DFT results

crystal & case & functional & remark & result \\
\hline
free-standing HfO$_2$ slab (parent phase: polar orthorhombic Pca21, orientation: (001), cation layers: 3) & polar axis c, with 2 H2O taken up on each face and 1 × (H⁺ taken off on the positive face and H⁺ added on the negative face) per 26 Å² cell & r2SCAN+rVV10 & not checked against measurements; the bare film is only metastable; sensitive to the arrangement of H & Δ(E$_{vac}$ − E$_{VBM}$) relative to the bare film (bulk VBM, mean of the two faces) -1.78 eV \\
wurtzite GaN & Si on the Ga site complexed with a Ga-site vacancy (Si$_{Ga}$–V$_{Ga}$), net spin 1 μB at charge -1 and 0 μB at charge -2 & HSE06 & such barriers missed their lab check, and real ones can be far lower & classical barrier for electron capture at charge state -1 (configuration-coordinate diagram) 0.17 eV; electron capture barrier from Marcus theory (initial charge state -1) 0.22 eV; Marcus hole-capture barrier, q = -2 0.66 eV \\